First-principles data

gaseous ZrMeCl, name: chloro(methyl)zirconium; B2GP-PLYP-D3(BJ)//ωB97X-D3(BJ) (remark: not checked against measurements; a ground state's spin is unsure; not a one-electron transition, so may not be a spectrum's first strong band); ionization energy without geometry relaxation 6.88 eV
bare Ge(111), with adatoms and rest atoms (2×2), surface Ge atom (bonded to 4 Ge; 2.0 Å below the surface's top heavy atom; one of 9 alike); PBEsol ΔSCF on r2SCAN+rVV10 geometries (remark: the real surface's full reconstruction is left out; a 3p hole stands in for the 3d one); vacuum-referenced Ge 3d5/2 core-level binding energy calibrated against one experimental peak 33.69 eV; Ge 3d5/2 BE shift from the substrate signal -0.17 eV
aqueous cleavage of the Si-O bond of SiF3-OPO(OH)2 (a cluster model of phosphosilicate glass) by HF with H3O⁺, 3 more waters included explicitly, 1 mol dm⁻³ etchant with its components already associated, proceeds associatively; ωB97M-V/SMD//B3LYP-D4 (remark: this method missed its lab check); complexation free energy at 25 °C (reactant complex minus separated reactants) 5.2 kJ/mol; Gibbs free energy difference ΔG at 25 °C of transition state 1 (Si-F formation accompanied by H transfer) with respect to the sum of the isolated reactants 19.3 kJ/mol; ΔG of the first intermediate (adduct) vs. separated reactants at 25 °C -27.1 kJ/mol; ΔG_TS2 relative to the free reactants (Si-O bond forming, T = 25 °C) -21.4 kJ/mol; ΔG(IM2) relative to isolated reactants (adduct, T = 25 °C) -39.4 kJ/mol; G(TS3, Si-O breaking) − ΣG(isolated reactants) at 25 °C -11.0 kJ/mol
cubic diamond (C), point defect Fe_i; hybrid DFT (HSE06) (remark: a lower state may be missing; this method missed its lab check on levels); PL FWHM (300 K, hole capture, initial charge -1) 0.27 eV
Mo(110) with half a monolayer of O adsorbed at three-fold hollows in a (2×1) pattern, C atom (bonded to H and 2 C; one of 4 alike) of intact adsorbed benzotriazole, adsorbed at an areal density of 0.89/nm²; r2SCAN ΔSCF on r2SCAN+rVV10 geometries (remark: not checked against measurements); core-level C 1s binding-energy shift (relative to C bonded to H and 2 C in gaseous benzotriazole, 1.38 and 1.40 Å from its heavy neighbours, after adding the adsorbate-free surface's work function) -1.23 eV; initial-state part of the C 1s shift (relative to C bonded to H and 2 C in gaseous benzotriazole, 1.38 and 1.40 Å from its heavy neighbours, after adding the adsorbate-free surface's work function) 1.29 eV; final-state (screening) part of the C 1s shift (relative to C bonded to H and 2 C in gaseous benzotriazole, 1.38 and 1.40 Å from its heavy neighbours, after adding the adsorbate-free surface's work function) -2.52 eV
protonolysis reaction MoO2I2(g) + HCOOH(g) → MoO2(HCOO)I(g) + HI(g); transition-state theory with Eckart tunneling on ωB97M-V//ωB97X-D3(BJ) (remark: this method missed its lab check on rates); log10 P_rxn (per collision, T = 100 °C, high-pressure limit) -12.1; log10 P_rxn (per collision, T = 200 °C, high-pressure limit) -10.7; log10 P_rxn (per collision, T = 300 °C, high-pressure limit) -9.7; log10 P_rxn (per collision, T = 400 °C, high-pressure limit) -9.0
amorphous Si3N4 with 4.3 NH2 and 4.3 NH per nm², inhibitor layer of CF3C2H4SH (bound by CF3C2H4SH + NH2* → C3H4SF3* + NH3), 1.16 nm² cell; ωB97M-V//r2SCAN+rVV10 (remark: r2SCAN+rVV10 missed its lab check on layers' densities and losses; one patch of a glass that a learned potential made; the slab has a lower form; this layer may not form); stepwise reaction energy per added molecule for a coverage increase from 0 to 0.9 molecules/nm² -0.43 eV; stepwise reaction energy per added molecule for a coverage increase from 0.9 to 1.7 molecules/nm² -0.38 eV; stepwise reaction energy per added molecule for a coverage increase from 1.7 to 2.6 molecules/nm² -0.40 eV; stepwise reaction energy per added molecule for a coverage increase from 2.6 to 3.4 molecules/nm² -0.01 eV; stepwise reaction energy per added molecule for a coverage increase from 3.4 to 4.3 molecules/nm² 0.45 eV
CH3CH(CH3)CH3 adsorption on Ru/Si-terminated CsCl-type RuSi(110); detailed balance with unit sticking on rev-vdW-DF2 (remark: this method missed its lab check on binding energies); log10(kd/s⁻¹) for desorption at 200 °C 10.6; log10(kd/s⁻¹) for desorption at 300 °C 11.4; log10(kd/s⁻¹) for desorption at 400 °C 11.9
α-quartz SiO2, P_Si-V_Si, charge 0, spin 1/2, about C1 symmetry, nucleus: Si with 4 O at 1.61 to 1.62 Å, 3.11 Å from the atom with the most spin; hybrid DFT (HSE06) (remark: the isotropic part lacks core polarization); isotropic hyperfine interaction with the ²⁹Si nucleus 0.06 MHz; ²⁹Si dipolar hyperfine coupling T (A∥ = a_iso + 2T) -0.42 MHz
SiHN(C(CH3)(NCH3))(CH3)* on NiSi2(111) (Si-terminated); rev-vdW-DF2 (remark: this method missed its lab check); formation energy relative to CH4(g), NH3(g), SiH4(g) and H2(g) 2.90 eV
nitrogen adatom on a clean rhodium (111) surface, areal density of adsorbates: 1.01 nm⁻²; rev-vdW-DF2; closest bonding distance of adsorbate N to surface Rh 1.89 Å
Al,Si-codoped polar orthorhombic (Pca2_1) ZrO2 with Al on 12.5% and Si on 6.25% of the cation sites and compensating vacancies on 3.12% of the O sites, no applied stress, one SQS realization with cell contents Zr26Al4Si2O62; DFT-PBEsol (remark: not checked against measurements; the polar phase is strongly distorted); ⟨ε∞⟩ 5.12